Computed values

| compound | space group | method | remark | shortest distance between germanium and a neighbouring atom [Å] |
|---|---|---|---|---|
| germane | Cmcm | r2SCAN+rVV10 | doubtful: two programs disagree under rev-vdW-DF2 | 2.281 |